Relaxed structures from a DFT study of an adlayer of SiH on Si/Ti-terminated Ti5Si3(0001)

They can include metastable forms and reference structures, such as a clean host or a free molecule. Learned potentials proposed many of the starting structures, and made any amorphous part.

A slab (H10Si46Ti54, net moment 1.1 μB), relaxed in rev-vdW-DF2 with the first 48 atoms held:
110
Lattice="12.894 0 0 -6.447 11.1665 0 0 0 25" pbc="T T F"
Si 6.447 0.807 6
Si 2.525 1.458 6
Si 10.369 1.458 6
Ti 0 1.858 6
Ti 4.838 2.793 6
Ti 8.056 2.793 6
Si 0 4.529 6
Si 3.922 5.18 6
Si 8.972 5.18 6
Ti 6.447 5.58 6
Ti -1.609 6.515 6
Ti 1.609 6.515 6
Si 6.447 8.251 6
Si -2.525 8.902 6
Si 2.525 8.902 6
Ti 0 9.303 6
Ti -4.838 10.237 6
Ti 4.838 10.237 6
Ti 4.298 0 7.276
Ti 8.596 0 7.276
Ti -2.149 3.722 7.276
Ti 2.149 3.722 7.276
Ti -4.298 7.444 7.276
Ti 4.298 7.444 7.276
Ti 1.609 0.929 8.552
Ti 11.285 0.929 8.552
Ti 6.447 1.864 8.552
Si 3.922 2.264 8.552
Si 8.972 2.264 8.552
Si 0 2.915 8.552
Ti 4.838 4.651 8.552
Ti 8.056 4.651 8.552
Ti 0 5.586 8.552
Si -2.525 5.987 8.552
Si 2.525 5.987 8.552
Si 6.447 6.637 8.552
Ti -1.609 8.373 8.552
Ti 1.609 8.373 8.552
Ti 6.447 9.308 8.552
Si -3.922 9.709 8.552
Si 3.922 9.709 8.552
Si 0 10.36 8.552
Ti 4.298 0 9.829
Ti 8.596 0 9.829
Ti -2.149 3.722 9.829
Ti 2.149 3.722 9.829
Ti -4.298 7.444 9.829
Ti 4.298 7.444 9.829
Si 6.455 0.786 11.087
Si 2.545 1.465 11.092
Si 10.351 1.469 11.078
Ti 0.001 1.847 11.077
Ti 4.848 2.801 11.077
Ti 8.042 2.808 11.086
Si -0.001 4.511 11.1
Si 3.897 5.195 11.087
Si 8.997 5.188 11.084
Ti 6.446 5.547 11.066
Ti -1.602 6.531 11.071
Ti 1.595 6.528 11.072
Si 6.434 8.226 11.083
Si -2.538 8.92 11.125
Si 2.554 8.919 11.08
Ti 0.007 9.272 11.118
Ti -4.845 10.226 11.109
Ti 4.868 10.255 11.092
Ti 8.565 7.441 12.429
Ti 4.346 0.023 12.518
Ti 8.611 0.007 12.516
Ti 2.15 3.725 12.514
Ti 10.736 3.694 12.51
Ti 4.296 7.461 12.522
Ti 1.535 0.922 13.461
Ti 11.324 0.925 13.457
Ti 6.442 1.929 13.461
Ti 4.868 4.621 13.454
Ti 8.026 4.642 13.486
Ti 0.001 5.692 13.474
Si -2.52 5.936 13.535
Ti 1.614 8.368 13.456
Ti 6.48 9.342 13.504
Si 3.885 2.25 13.624
Si 8.982 2.256 13.647
Si -0.004 2.978 13.614
Si 2.554 5.976 13.603
Si 6.42 6.644 13.573
Ti -1.605 8.411 13.573
Si 3.926 9.712 13.636
Si -3.851 9.774 13.601
Si 0.032 10.399 13.657
Si -3.778 7.697 14.827
Si 6.421 5.089 15.55
Si -0.039 1.423 15.552
Si 5.251 3.04 15.552
Si 7.621 3.041 15.564
Si -1.126 6.844 15.574
Si 1.246 6.761 15.553
Si 0.135 8.854 15.581
Si 5.248 10.515 15.565
Si -5.281 10.563 15.577
H -4.293 7.454 16.209
H 2.053 6.322 16.745
H -0.052 2.318 16.761
H 4.482 2.608 16.769
H 8.37 2.608 16.795
H 6.423 5.994 16.753
H -1.851 6.346 16.795
H 0.169 9.721 16.81
H -4.497 10.147 16.793
H 4.487 10.085 16.789

A slab (H10Si46Ti54, net moment 1.1 μB), relaxed in rev-vdW-DF2 with the first 48 atoms held:
110
Lattice="12.894 0 0 -6.447 11.1665 0 0 0 25" pbc="T T F"
Si 6.447 0.807 6
Si 2.525 1.458 6
Si 10.369 1.458 6
Ti 0 1.858 6
Ti 4.838 2.793 6
Ti 8.056 2.793 6
Si 0 4.529 6
Si 3.922 5.18 6
Si 8.972 5.18 6
Ti 6.447 5.58 6
Ti -1.609 6.515 6
Ti 1.609 6.515 6
Si 6.447 8.251 6
Si -2.525 8.902 6
Si 2.525 8.902 6
Ti 0 9.303 6
Ti -4.838 10.237 6
Ti 4.838 10.237 6
Ti 4.298 0 7.276
Ti 8.596 0 7.276
Ti -2.149 3.722 7.276
Ti 2.149 3.722 7.276
Ti -4.298 7.444 7.276
Ti 4.298 7.444 7.276
Ti 1.609 0.929 8.552
Ti 11.285 0.929 8.552
Ti 6.447 1.864 8.552
Si 3.922 2.264 8.552
Si 8.972 2.264 8.552
Si 0 2.915 8.552
Ti 4.838 4.651 8.552
Ti 8.056 4.651 8.552
Ti 0 5.586 8.552
Si -2.525 5.987 8.552
Si 2.525 5.987 8.552
Si 6.447 6.637 8.552
Ti -1.609 8.373 8.552
Ti 1.609 8.373 8.552
Ti 6.447 9.308 8.552
Si -3.922 9.709 8.552
Si 3.922 9.709 8.552
Si 0 10.36 8.552
Ti 4.298 0 9.829
Ti 8.596 0 9.829
Ti -2.149 3.722 9.829
Ti 2.149 3.722 9.829
Ti -4.298 7.444 9.829
Ti 4.298 7.444 9.829
Si 6.452 8.237 11.044
Si 6.46 0.766 11.117
Si 10.34 1.462 11.085
Ti -0.012 1.823 11.121
Ti 4.855 2.793 11.087
Ti 8.042 2.809 11.101
Si 0.003 4.519 11.063
Si 3.896 5.208 11.084
Si 8.963 5.2 11.097
Ti 6.436 5.572 11.095
Ti -1.627 6.502 11.106
Ti 1.592 6.537 11.087
Si -2.539 8.904 11.074
Si 2.552 8.917 11.063
Ti 0.008 9.252 11.065
Ti -4.832 10.244 11.066
Ti 4.864 10.265 11.099
Si 2.539 1.477 11.19
Ti 10.717 3.737 12.386
Ti -2.134 11.143 12.45
Ti 2.133 3.793 12.506
Ti -4.304 7.463 12.521
Ti 4.301 7.55 12.529
Ti 2.216 11.107 12.531
Ti 6.514 9.346 13.349
Ti 4.857 4.628 13.436
Ti 0.011 5.739 13.436
Si 3.813 2.259 13.525
Ti 8.013 4.679 13.533
Ti -1.538 8.353 13.472
Ti 1.643 8.396 13.481
Ti 11.153 1.129 13.593
Ti 6.351 1.904 13.556
Si 8.839 2.204 13.586
Si 0 3.019 13.558
Si -2.567 6.01 13.604
Si 2.579 6.015 13.619
Si 6.423 6.682 13.61
Si 0.03 10.385 13.551
Ti 1.521 0.895 13.711
Si -3.899 9.686 13.657
Si 4.023 9.798 13.796
Si 10.238 3.795 14.785
Si 3.834 0.181 15.102
Si 5.908 10.732 15.322
H 2.353 0.94 15.39
Si -0.016 1.794 15.552
Si 5.152 3.122 15.578
Si 7.529 3.143 15.596
Si 6.317 5.183 15.561
Si -1.119 6.819 15.575
Si 1.238 6.805 15.555
Si 0.061 8.864 15.554
H 10.625 3.829 16.224
H 0.067 9.778 16.747
H 8.253 2.663 16.824
H 4.298 2.779 16.766
H 6.31 6.079 16.767
H -1.893 6.394 16.793
H 2.006 6.354 16.766
H 5.87 10.283 16.756
H -0.114 2.522 16.858

A slab (H12Si48Ti54, net moment 1.1 μB), relaxed in rev-vdW-DF2 with the first 48 atoms held:
114
Lattice="12.894 0 0 -6.447 11.1665 0 0 0 25" pbc="T T F"
Si 6.447 0.807 6
Si 2.525 1.458 6
Si 10.369 1.458 6
Ti 0 1.858 6
Ti 4.838 2.793 6
Ti 8.056 2.793 6
Si 0 4.529 6
Si 3.922 5.18 6
Si 8.972 5.18 6
Ti 6.447 5.58 6
Ti -1.609 6.515 6
Ti 1.609 6.515 6
Si 6.447 8.251 6
Si -2.525 8.902 6
Si 2.525 8.902 6
Ti 0 9.303 6
Ti -4.838 10.237 6
Ti 4.838 10.237 6
Ti 4.298 0 7.276
Ti 8.596 0 7.276
Ti -2.149 3.722 7.276
Ti 2.149 3.722 7.276
Ti -4.298 7.444 7.276
Ti 4.298 7.444 7.276
Ti 1.609 0.929 8.552
Ti 11.285 0.929 8.552
Ti 6.447 1.864 8.552
Si 3.922 2.264 8.552
Si 8.972 2.264 8.552
Si 0 2.915 8.552
Ti 4.838 4.651 8.552
Ti 8.056 4.651 8.552
Ti 0 5.586 8.552
Si -2.525 5.987 8.552
Si 2.525 5.987 8.552
Si 6.447 6.637 8.552
Ti -1.609 8.373 8.552
Ti 1.609 8.373 8.552
Ti 6.447 9.308 8.552
Si -3.922 9.709 8.552
Si 3.922 9.709 8.552
Si 0 10.36 8.552
Ti 4.298 0 9.829
Ti 8.596 0 9.829
Ti -2.149 3.722 9.829
Ti 2.149 3.722 9.829
Ti -4.298 7.444 9.829
Ti 4.298 7.444 9.829
Ti -1.493 6.586 10.862
Ti 4.857 2.798 11.048
Si 6.452 0.79 11.083
Si 2.56 1.466 11.105
Si 10.348 1.466 11.076
Ti 0.017 1.858 11.136
Ti 8.042 2.838 11.119
Si 3.924 5.189 11.067
Si 9.038 5.225 11.147
Ti 6.478 5.549 11.116
Ti 1.607 6.512 11.113
Si 6.441 8.23 11.068
Si -2.547 8.93 11.117
Si 2.546 8.912 11.089
Ti 0.001 9.295 11.111
Ti 4.84 10.238 11.068
Ti -4.864 10.261 11.119
Si 0.005 4.507 11.156
Ti 8.588 0.01 12.522
Ti 2.175 3.724 12.463
Ti 10.741 3.674 12.521
Ti 4.321 7.429 12.514
Ti 8.55 7.52 12.514
Ti -2.143 11.145 12.54
Si -2.458 6.045 13.024
Ti 11.378 0.844 13.437
Ti 4.95 4.603 13.447
Ti 6.429 9.399 13.442
Ti 1.605 0.971 13.538
Ti 6.478 1.939 13.453
Si 3.945 2.246 13.543
Ti 1.587 8.361 13.454
Si -0.067 2.936 13.635
Si 2.554 6.017 13.608
Si 6.449 6.658 13.641
Ti -1.659 8.351 13.635
Si 3.878 9.676 13.584
Si 0.002 10.375 13.64
Si 9.004 2.239 13.652
Ti 8.24 4.759 13.698
Si -3.927 9.742 13.673
Ti -0.104 5.564 13.762
Si 1.647 4.062 14.886
Si -2.326 4.59 15.049
Si -3.692 6.935 15.01
Si 5.281 3.021 15.54
Si 5.225 10.433 15.546
Si -0.065 1.321 15.603
Si 7.635 3.022 15.596
Si 6.439 5.082 15.595
Si 1.201 6.829 15.591
Si 0.063 8.904 15.588
Si -5.298 10.467 15.598
Si -1.275 6.828 15.725
H 2.184 3.707 16.237
H 10.635 3.745 16.302
H 8.515 7.427 16.262
H 4.475 2.563 16.724
H 0.163 9.86 16.749
H 4.442 9.974 16.744
H -0.098 2.191 16.831
H 8.348 2.548 16.832
H 6.384 5.934 16.833
H 2.041 6.483 16.794
H -4.546 10.039 16.829
H -1.527 6.674 17.206

A slab (H12Si48Ti54, net moment 1.1 μB), relaxed in rev-vdW-DF2 with the first 48 atoms held:
114
Lattice="12.894 0 0 -6.447 11.1665 0 0 0 25" pbc="T T F"
Si 6.447 0.807 6
Si 2.525 1.458 6
Si 10.369 1.458 6
Ti 0 1.858 6
Ti 4.838 2.793 6
Ti 8.056 2.793 6
Si 0 4.529 6
Si 3.922 5.18 6
Si 8.972 5.18 6
Ti 6.447 5.58 6
Ti -1.609 6.515 6
Ti 1.609 6.515 6
Si 6.447 8.251 6
Si -2.525 8.902 6
Si 2.525 8.902 6
Ti 0 9.303 6
Ti -4.838 10.237 6
Ti 4.838 10.237 6
Ti 4.298 0 7.276
Ti 8.596 0 7.276
Ti -2.149 3.722 7.276
Ti 2.149 3.722 7.276
Ti -4.298 7.444 7.276
Ti 4.298 7.444 7.276
Ti 1.609 0.929 8.552
Ti 11.285 0.929 8.552
Ti 6.447 1.864 8.552
Si 3.922 2.264 8.552
Si 8.972 2.264 8.552
Si 0 2.915 8.552
Ti 4.838 4.651 8.552
Ti 8.056 4.651 8.552
Ti 0 5.586 8.552
Si -2.525 5.987 8.552
Si 2.525 5.987 8.552
Si 6.447 6.637 8.552
Ti -1.609 8.373 8.552
Ti 1.609 8.373 8.552
Ti 6.447 9.308 8.552
Si -3.922 9.709 8.552
Si 3.922 9.709 8.552
Si 0 10.36 8.552
Ti 4.298 0 9.829
Ti 8.596 0 9.829
Ti -2.149 3.722 9.829
Ti 2.149 3.722 9.829
Ti -4.298 7.444 9.829
Ti 4.298 7.444 9.829
Ti 4.892 2.808 11.026
Si 6.465 0.783 11.114
Si 2.571 1.478 11.143
Si 10.35 1.463 11.067
Ti 0.019 1.823 11.116
Ti 8.049 2.816 11.114
Si -0.001 4.497 11.117
Si 3.906 5.194 11.06
Si 8.99 5.214 11.126
Ti 6.446 5.568 11.111
Ti -1.579 6.521 11.139
Ti 1.581 6.512 11.098
Si 6.441 8.236 11.074
Si -2.549 8.911 11.057
Si 2.539 8.905 11.087
Ti 0 9.292 11.056
Ti 4.834 10.238 11.071
Ti -4.863 10.271 11.117
Ti 2.153 3.732 12.439
Ti 10.736 3.721 12.428
Ti -2.136 11.143 12.435
Ti 8.622 0.002 12.509
Ti 4.292 7.42 12.503
Ti -4.336 7.518 12.515
Ti 11.349 0.823 13.438
Si 3.943 2.301 13.41
Ti 4.913 4.635 13.442
Ti -1.538 8.387 13.444
Ti 6.443 9.392 13.436
Ti 1.53 8.304 13.454
Si 0.036 10.391 13.528
Ti 6.446 1.908 13.578
Si 8.983 2.22 13.609
Si -0.08 2.899 13.582
Ti 8.069 4.702 13.577
Ti -0.094 5.512 13.645
Si 2.537 5.981 13.599
Si -2.622 6.091 13.614
Si 6.438 6.695 13.639
Si 3.876 9.649 13.585
Ti 1.73 1.052 13.74
Si -3.908 9.738 13.65
Si 10.253 4.053 14.835
Si 1.587 3.988 14.866
Si 4.221 0.338 15.03
H 2.799 1.234 15.303
Si 0.042 8.895 15.543
Si 5.178 10.392 15.54
Si -0.139 1.308 15.602
Si 5.245 3.085 15.582
Si 7.603 3.183 15.622
Si 6.338 5.193 15.579
Si 1.1 6.773 15.59
Si -1.266 6.924 15.599
Si -5.365 10.449 15.606
H 2.136 3.728 16.233
H 10.731 3.742 16.216
H 0.074 9.836 16.714
H 4.389 9.907 16.724
H -0.217 2.173 16.833
H 4.375 2.788 16.773
H 6.307 6.089 16.788
H 1.883 6.402 16.82
H -2.065 6.557 16.82
H -4.583 10.024 16.82
H 8.32 2.704 16.855

A slab (H12Si48Ti54, net moment 1.1 μB), relaxed in rev-vdW-DF2 with the first 48 atoms held:
114
Lattice="12.894 0 0 -6.447 11.1665 0 0 0 25" pbc="T T F"
Si 6.447 0.807 6
Si 2.525 1.458 6
Si 10.369 1.458 6
Ti 0 1.858 6
Ti 4.838 2.793 6
Ti 8.056 2.793 6
Si 0 4.529 6
Si 3.922 5.18 6
Si 8.972 5.18 6
Ti 6.447 5.58 6
Ti -1.609 6.515 6
Ti 1.609 6.515 6
Si 6.447 8.251 6
Si -2.525 8.902 6
Si 2.525 8.902 6
Ti 0 9.303 6
Ti -4.838 10.237 6
Ti 4.838 10.237 6
Ti 4.298 0 7.276
Ti 8.596 0 7.276
Ti -2.149 3.722 7.276
Ti 2.149 3.722 7.276
Ti -4.298 7.444 7.276
Ti 4.298 7.444 7.276
Ti 1.609 0.929 8.552
Ti 11.285 0.929 8.552
Ti 6.447 1.864 8.552
Si 3.922 2.264 8.552
Si 8.972 2.264 8.552
Si 0 2.915 8.552
Ti 4.838 4.651 8.552
Ti 8.056 4.651 8.552
Ti 0 5.586 8.552
Si -2.525 5.987 8.552
Si 2.525 5.987 8.552
Si 6.447 6.637 8.552
Ti -1.609 8.373 8.552
Ti 1.609 8.373 8.552
Ti 6.447 9.308 8.552
Si -3.922 9.709 8.552
Si 3.922 9.709 8.552
Si 0 10.36 8.552
Ti 4.298 0 9.829
Ti 8.596 0 9.829
Ti -2.149 3.722 9.829
Ti 2.149 3.722 9.829
Ti -4.298 7.444 9.829
Ti 4.298 7.444 9.829
Ti 1.544 6.551 10.969
Si 6.451 0.79 11.142
Si 2.548 1.474 11.085
Si 10.353 1.474 11.094
Ti 0.001 1.84 11.09
Ti 4.857 2.81 11.077
Ti 8.051 2.803 11.093
Si -0.009 4.516 11.11
Si 9.002 5.191 11.074
Ti 6.438 5.538 11.099
Ti -1.589 6.53 11.087
Si 6.463 8.214 11.076
Si -2.56 8.897 11.104
Si 2.536 8.928 11.08
Ti -0.025 9.311 11.074
Ti -4.862 10.247 11.061
Ti 4.867 10.247 11.094
Si 3.865 5.205 11.202
Ti -2.192 11.134 12.444
Ti 8.64 0.021 12.517
Ti 2.077 3.717 12.51
Ti -2.126 3.751 12.537
Ti 8.615 7.389 12.543
Ti 4.353 7.496 12.467
Si 2.512 6.089 13.332
Ti 1.5 0.814 13.44
Ti 11.303 0.865 13.476
Si 3.856 2.261 13.461
Ti 8.062 4.671 13.469
Ti -1.576 8.404 13.53
Ti 1.565 8.393 13.457
Ti 6.422 9.339 13.461
Ti 6.472 1.941 13.564
Si 9.022 2.277 13.614
Si -0.03 2.851 13.63
Ti 0.061 5.493 13.644
Si 6.436 6.641 13.63
Si -3.931 9.643 13.57
Si 0.061 10.415 13.575
Si -2.467 5.997 13.678
Si 3.86 9.663 13.68
Ti 4.633 4.731 13.883
Si 4.857 0.408 14.844
Si 2.23 4.084 15.015
Si 0.036 7.515 15.243
Si -0.02 1.302 15.581
Si 7.8 3.167 15.6
Si 6.538 5.18 15.631
Si -5.282 10.421 15.553
Si 5.255 10.434 15.582
Si 5.455 3.006 15.672
H -1.287 8.215 15.715
Si 2.346 7.919 15.938
Si 3.612 5.904 16.042
H 2.131 3.037 16.102
H -2.087 11.162 16.192
Si 1.001 5.715 16.295
H -0.06 2.181 16.802
H 8.643 2.726 16.763
H 6.725 6.088 16.817
H -4.488 9.973 16.75
H 4.504 9.994 16.809
H 4.738 2.62 16.937
H 2.33 8.652 17.257
H 3.845 5.497 17.484
H 0.57 5.222 17.644

A slab (H12Si48Ti54, net moment 1.1 μB), relaxed in rev-vdW-DF2 with the first 48 atoms held:
114
Lattice="12.894 0 0 -6.447 11.1665 0 0 0 25" pbc="T T F"
Si 6.447 0.807 6
Si 2.525 1.458 6
Si 10.369 1.458 6
Ti 0 1.858 6
Ti 4.838 2.793 6
Ti 8.056 2.793 6
Si 0 4.529 6
Si 3.922 5.18 6
Si 8.972 5.18 6
Ti 6.447 5.58 6
Ti -1.609 6.515 6
Ti 1.609 6.515 6
Si 6.447 8.251 6
Si -2.525 8.902 6
Si 2.525 8.902 6
Ti 0 9.303 6
Ti -4.838 10.237 6
Ti 4.838 10.237 6
Ti 4.298 0 7.276
Ti 8.596 0 7.276
Ti -2.149 3.722 7.276
Ti 2.149 3.722 7.276
Ti -4.298 7.444 7.276
Ti 4.298 7.444 7.276
Ti 1.609 0.929 8.552
Ti 11.285 0.929 8.552
Ti 6.447 1.864 8.552
Si 3.922 2.264 8.552
Si 8.972 2.264 8.552
Si 0 2.915 8.552
Ti 4.838 4.651 8.552
Ti 8.056 4.651 8.552
Ti 0 5.586 8.552
Si -2.525 5.987 8.552
Si 2.525 5.987 8.552
Si 6.447 6.637 8.552
Ti -1.609 8.373 8.552
Ti 1.609 8.373 8.552
Ti 6.447 9.308 8.552
Si -3.922 9.709 8.552
Si 3.922 9.709 8.552
Si 0 10.36 8.552
Ti 4.298 0 9.829
Ti 8.596 0 9.829
Ti -2.149 3.722 9.829
Ti 2.149 3.722 9.829
Ti -4.298 7.444 9.829
Ti 4.298 7.444 9.829
Ti -1.451 6.606 10.838
Si 6.463 0.801 11.118
Si 2.549 1.464 11.083
Si 10.343 1.483 11.106
Ti 4.848 2.776 11.051
Si 0.013 4.506 11.107
Si 3.94 5.178 11.096
Ti 6.499 5.549 11.133
Ti 1.63 6.496 11.121
Si 6.451 8.233 11.051
Si -2.56 8.924 11.051
Ti -0.024 9.318 11.114
Ti 4.823 10.236 11.08
Ti -4.874 10.263 11.082
Ti 0.014 1.849 11.151
Ti 8.041 2.857 11.159
Si 9.071 5.234 11.153
Si 2.531 8.911 11.16
Ti 2.137 3.702 12.448
Ti -2.174 11.125 12.44
Ti 8.597 0.04 12.544
Ti -4.316 7.515 12.526
Ti 4.391 7.459 12.493
Ti -2.082 3.715 12.595
Si -2.375 6.104 13.007
Ti 6.398 9.411 13.424
Ti 11.359 0.844 13.463
Ti 1.586 0.917 13.518
Si 3.904 2.256 13.46
Ti 4.969 4.572 13.515
Si 2.676 5.983 13.519
Ti -1.665 8.482 13.5
Ti 6.508 1.908 13.566
Ti 0.013 5.563 13.636
Ti 1.47 8.281 13.577
Si -3.977 9.73 13.61
Si 3.824 9.657 13.597
Si 9.04 2.275 13.67
Si -0.005 2.892 13.692
Ti 8.34 4.818 13.722
Si 6.478 6.637 13.659
Si 0.07 10.37 13.685
Si 4.833 0.376 14.848
Si 1.78 4.199 14.895
Si -3.505 7.034 15.037
Si -2.181 4.832 15.134
Si 1.581 6.722 15.545
Si -1.004 7.029 15.478
Si 5.224 10.428 15.549
Si -0.039 1.303 15.621
Si 5.419 3.034 15.598
Si 7.772 3.127 15.631
Si 6.505 5.147 15.623
Si -5.308 10.43 15.587
H 4.343 0.037 16.218
H 2.237 3.616 16.191
H -4.182 7.514 16.297
H -2.074 4.019 16.401
H 4.588 2.685 16.802
H 6.494 6.034 16.839
H 2.167 6.226 16.842
H -4.52 9.999 16.795
H 4.459 9.952 16.752
H -0.036 2.161 16.858
H 8.499 2.683 16.87
H -0.849 7.234 16.968

A slab (H16Si52Ti54, net moment 1.1 μB), relaxed in rev-vdW-DF2 with the first 48 atoms held:
122
Lattice="12.894 0 0 -6.447 11.1665 0 0 0 25" pbc="T T F"
Si 6.447 0.807 6
Si 2.525 1.458 6
Si 10.369 1.458 6
Ti 0 1.858 6
Ti 4.838 2.793 6
Ti 8.056 2.793 6
Si 0 4.529 6
Si 3.922 5.18 6
Si 8.972 5.18 6
Ti 6.447 5.58 6
Ti -1.609 6.515 6
Ti 1.609 6.515 6
Si 6.447 8.251 6
Si -2.525 8.902 6
Si 2.525 8.902 6
Ti 0 9.303 6
Ti -4.838 10.237 6
Ti 4.838 10.237 6
Ti 4.298 0 7.276
Ti 8.596 0 7.276
Ti -2.149 3.722 7.276
Ti 2.149 3.722 7.276
Ti -4.298 7.444 7.276
Ti 4.298 7.444 7.276
Ti 1.609 0.929 8.552
Ti 11.285 0.929 8.552
Ti 6.447 1.864 8.552
Si 3.922 2.264 8.552
Si 8.972 2.264 8.552
Si 0 2.915 8.552
Ti 4.838 4.651 8.552
Ti 8.056 4.651 8.552
Ti 0 5.586 8.552
Si -2.525 5.987 8.552
Si 2.525 5.987 8.552
Si 6.447 6.637 8.552
Ti -1.609 8.373 8.552
Ti 1.609 8.373 8.552
Ti 6.447 9.308 8.552
Si -3.922 9.709 8.552
Si 3.922 9.709 8.552
Si 0 10.36 8.552
Ti 4.298 0 9.829
Ti 8.596 0 9.829
Ti -2.149 3.722 9.829
Ti 2.149 3.722 9.829
Ti -4.298 7.444 9.829
Ti 4.298 7.444 9.829
Ti -1.498 6.578 10.847
Ti 4.94 2.852 10.858
Ti 4.919 10.284 10.928
Si 6.454 0.785 11.103
Si 10.368 1.473 11.097
Si 0.009 4.515 11.098
Si 3.907 5.196 11.104
Si 9.04 5.22 11.146
Si 6.461 8.243 11.097
Si -2.532 8.915 11.097
Si 2.591 1.497 11.162
Ti 0.032 1.845 11.16
Ti 8.048 2.828 11.169
Ti 6.473 5.557 11.169
Ti 1.601 6.557 11.162
Si 2.603 8.947 11.165
Ti 0.032 9.274 11.161
Ti -4.833 10.272 11.162
Ti 8.58 0.062 12.474
Ti -2.107 3.654 12.533
Ti 2.11 3.797 12.521
Ti 4.345 7.399 12.475
Ti -4.336 7.516 12.535
Ti -2.104 11.094 12.519
Si 3.999 2.307 13.034
Si -2.433 6.04 13.015
Si 4.05 9.783 13.244
Ti 11.307 0.928 13.611
Ti -0.045 5.646 13.628
Si 2.525 6.023 13.641
Ti -1.581 8.304 13.628
Ti 6.457 9.329 13.613
Si 0.031 10.341 13.64
Ti 1.808 1.045 13.734
Ti 6.39 1.891 13.658
Si 8.974 2.281 13.661
Si 0.034 2.941 13.694
Ti 4.835 4.586 13.655
Ti 8.3 4.792 13.707
Si 6.462 6.631 13.663
Si -3.883 9.726 13.696
Ti 1.913 8.549 13.793
Si 4.185 0.813 15.015
Si 2.798 3.215 15.016
Si -2.244 4.565 15.028
Si -3.615 6.941 15.028
Si 4.229 7.896 15.021
Si 2.499 10.881 15.021
Si 7.683 3.079 15.633
Si 6.505 5.114 15.635
Si 1.263 6.802 15.627
Si 0.074 8.861 15.628
Si 0.079 1.435 15.675
Si 5.219 3.011 15.71
Si -1.217 6.741 15.695
Si -5.166 10.519 15.675
H 8.014 0.406 16.008
H 4.361 6.75 16.015
Si 10.972 0.226 16.259
H 2.135 3.733 16.27
H 10.741 3.712 16.273
H 8.586 7.445 16.274
Si 5.678 9.399 16.261
H -2.149 11.143 16.268
H 0.231 2.412 16.812
H -4.246 10.161 16.813
H 8.438 2.709 16.88
H 6.564 5.952 16.883
H 1.961 6.375 16.89
H 0.051 9.679 16.89
H 4.979 2.872 17.197
H -1.415 6.627 17.19
H 10.515 0.921 17.513
H 6.049 8.655 17.515

A slab (H16Si52Ti54, net moment 1.1 μB), relaxed in rev-vdW-DF2 with the first 48 atoms held:
122
Lattice="12.894 0 0 -6.447 11.1665 0 0 0 25" pbc="T T F"
Si 6.447 0.807 6
Si 2.525 1.458 6
Si 10.369 1.458 6
Ti 0 1.858 6
Ti 4.838 2.793 6
Ti 8.056 2.793 6
Si 0 4.529 6
Si 3.922 5.18 6
Si 8.972 5.18 6
Ti 6.447 5.58 6
Ti -1.609 6.515 6
Ti 1.609 6.515 6
Si 6.447 8.251 6
Si -2.525 8.902 6
Si 2.525 8.902 6
Ti 0 9.303 6
Ti -4.838 10.237 6
Ti 4.838 10.237 6
Ti 4.298 0 7.276
Ti 8.596 0 7.276
Ti -2.149 3.722 7.276
Ti 2.149 3.722 7.276
Ti -4.298 7.444 7.276
Ti 4.298 7.444 7.276
Ti 1.609 0.929 8.552
Ti 11.285 0.929 8.552
Ti 6.447 1.864 8.552
Si 3.922 2.264 8.552
Si 8.972 2.264 8.552
Si 0 2.915 8.552
Ti 4.838 4.651 8.552
Ti 8.056 4.651 8.552
Ti 0 5.586 8.552
Si -2.525 5.987 8.552
Si 2.525 5.987 8.552
Si 6.447 6.637 8.552
Ti -1.609 8.373 8.552
Ti 1.609 8.373 8.552
Ti 6.447 9.308 8.552
Si -3.922 9.709 8.552
Si 3.922 9.709 8.552
Si 0 10.36 8.552
Ti 4.298 0 9.829
Ti 8.596 0 9.829
Ti -2.149 3.722 9.829
Ti 2.149 3.722 9.829
Ti -4.298 7.444 9.829
Ti 4.298 7.444 9.829
Ti -1.522 6.564 10.922
Ti 4.953 10.308 10.957
Si 6.442 0.782 11.112
Si 2.527 1.467 11.091
Si 10.344 1.493 11.097
Ti -0.011 1.878 11.101
Ti 4.822 2.764 11.085
Si 0.019 4.533 11.103
Si 3.911 5.168 11.085
Si 9.044 5.226 11.148
Ti 6.475 5.534 11.11
Ti 1.617 6.55 11.125
Si 6.455 8.215 11.091
Si -2.529 8.904 11.092
Ti 0.021 9.276 11.145
Ti -4.848 10.227 11.091
Ti 8.014 2.847 11.158
Si 2.604 8.946 11.171
Ti -2.187 11.117 12.449
Ti 8.619 0.077 12.457
Ti -2.119 3.724 12.472
Ti 2.121 3.736 12.527
Ti 4.355 7.388 12.452
Ti -4.31 7.481 12.481
Si -2.358 6.115 13.247
Si 4.023 9.756 13.264
Ti 1.415 0.84 13.42
Si 3.827 2.22 13.546
Ti 4.984 4.501 13.453
Ti 11.261 0.923 13.617
Ti 6.471 1.897 13.564
Si 9.005 2.308 13.617
Si 0.003 2.954 13.638
Ti 0.049 5.604 13.595
Si 2.604 5.965 13.607
Si 6.47 6.592 13.589
Ti 6.415 9.242 13.63
Si -3.944 9.712 13.602
Si 0.116 10.384 13.579
Ti -1.61 8.467 13.665
Ti 8.366 4.833 13.795
Ti 1.865 8.481 13.81
Si 4.896 0.309 14.849
Si -2.156 4.237 15.001
Si -3.868 7.169 15.026
Si 4.221 7.939 14.993
Si 2.546 10.839 15.001
Si 0.084 1.423 15.625
Si 5.376 3.018 15.592
Si 7.747 3.123 15.645
Si 6.471 5.122 15.617
Si -5.189 10.536 15.607
Si 1.398 6.74 15.657
Si 0.182 8.867 15.673
H 8.035 0.382 15.95
H 10.827 3.121 16.033
H 4.376 6.783 15.966
H 8.102 7.813 16.048
H 4.38 0.01 16.219
Si 10.988 0.236 16.273
Si -0.685 5.707 16.253
Si -1.849 7.694 16.258
Si 5.692 9.403 16.266
H 0.357 2.449 16.692
H -4.171 10.224 16.674
H 4.56 2.66 16.802
H 6.467 5.99 16.844
H 2.303 6.28 16.768
H 0.278 9.824 16.835
H 8.441 2.674 16.899
H 10.517 0.918 17.527
H -0.358 4.949 17.51
H -2.292 8.384 17.52
H 6.049 8.646 17.516
